DFT results

Crystal & Space group & Case & Theory & Remark & Result & expt. \\
\hline
La₆MoO₁₂ & R3̄, No. 148 & S incorporated on the O sublattice (next to 1 Mo), 4.17% S doping & GGA-PBEsol & - & computed widest gap near the Fermi level 2.075 eV; computed gap between filled and empty levels 2.075 eV & - \\
CaPd₂InGa & - & (100) surface slab, about 9 Å thick, orientation given in the ordered crystal's axes, with tin in place of the outermost gallium & GGA-PBEsol & - & computed band gap 0.00 eV & - \\
IrPt₃ & P4/nmm, No. 129 & - & PET-OMat-S (machine-learned potential) & - & formation energy 0.00 eV per atom & - \\
chalcostibite CuSbS₂ & - & Hf incorporated on the Sb sublattice, substituted fraction x = 1/8 & GGA-PBEsol & - & computed gap between filled and empty levels 0.000 eV; computed widest gap near the Fermi level 0.261 eV & undoped CuSbS2 (Pnma): band gap 1.5 eV (approximate) \\
RhAuIn₄ & P4/mmm, No. 123 & - & HSEsol & - & density of states within about 0.2 eV of the Fermi level 0.380 states/eV per atom & - \\
Ba2Pt3ZnSi4 & C222 & - & BEEF-vdW & - & density of states within about 0.4 eV of the Fermi level 0.476 states/eV per atom & - \\
CaAuSb & - & (101̄0) surface slab, ca. 8 Å thick, outermost gold exchanged for silver & r²SCAN & - & electron affinity 3.95 eV & - \\
PtCu₃ & Pm3̄m, No. 221 & vanadium incorporated on the Pt sublattice, substituted fraction x = 1/8 & HSE & doubtful & net spin moment of the cell 3.424 μB & - \\
Cr₅Te₆Se₂ & C2/m, No. 12 & neutral Se vacancy, supercell size: 26 atoms & HISS & - & net spin moment of the cell 30.18 μB; largest spin moment on one atom 3.656 μB & - \\
WMoSeTe₃ & Pm, No. 6 & - & r²SCAN+D3(BJ) & - & formation energy -0.28 eV per atom & - \\
CaZn₂Al₂ & I4/mmm, No. 139 & (100) face, 8.2 Å thin film & GGA-PBEsol & doubtful & work function 3.95 eV & - \\
Ti₂CoGa₃ & P6₃/mmc, No. 194 & (101̄0) face, 4.3 Å thin film & LDA & - & net magnetic moment 0.31 μB per atom & - \\